Simulation summary

* LaLuScCu₃ (I4/mmm): MACE-MPA-0 (machine-learned potential) incompressibility 70 GPa
* Cs₆H₄IBr (C2/m): DFT-PBEsol incompressibility 9 GPa
* Ti4Al3 (P6/mmm): MACE-MPA-0 (machine-learned potential) incompressibility 123 GPa
* Ir₃CuAl₄ (P4/mmm): PET-OMAD-S (machine-learned potential) incompressibility 199 GPa
* ScNi₄Pb (Cmmm): MACE-MPA-0 (machine-learned potential) incompressibility 119 GPa
* Y₂TiAl₉ (P3̄m1): PET-OMAD-S (machine-learned potential) incompressibility 81 GPa
* Cs₂ScLuS₄ (P3̄m1): DFT-PBEsol incompressibility 49 GPa
* Hf₅Au (Cmmm): DFT-PBEsol incompressibility 123 GPa
* Mg4PdAu3Al2 (C2): MACE-MPA-0 (machine-learned potential) incompressibility 81 GPa
* CaThIBr₅ (P1): HSE06+D3(BJ) incompressibility 18 GPa
* Sc₃CoNi₂ (P4/mmm): SevenNet-0 (machine-learned potential) incompressibility 118 GPa
* CaZrSn₂O₇ (C2): rigid-ion Morse (force field) incompressibility 112 GPa
* Ir₃Zn (P6̄m2): DFT-PBEsol incompressibility 301 GPa
* V₄FeW₃ (Im3̄m): HISS incompressibility 264 GPa
* Cd₇S₅SeTe (R3m): MACE-MPA-0 (machine-learned potential) incompressibility 62 GPa
* InGa3Al2P4As2 (Cm): DFT-PBEsol incompressibility 76 GPa
* Ca₂CuPt₃ (R3̄m): PET-OMat-S (machine-learned potential) incompressibility 113 GPa
* NbCu (Cmcm): DFT-PBEsol incompressibility 180 GPa
* MnRhPtZn (F-43m): hybrid DFT (HSE06) incompressibility 172 GPa
* BaVSbO₆ (P312): PET-OMAD-S (machine-learned potential) incompressibility 90 GPa
* BaMgS₂O₈ (P3̄m1): DFT-PBEsol incompressibility 68 GPa
* Ti₆In₂C (P4/mmm): DFT-PBEsol incompressibility 135 GPa
* MgLu₂Ag (Fm3̄m): hybrid DFT (HSE06) incompressibility 57 GPa
* CrRh₂ (Immm): hybrid DFT (HSE06) (remark: not the ground state; doubtful) incompressibility 286 GPa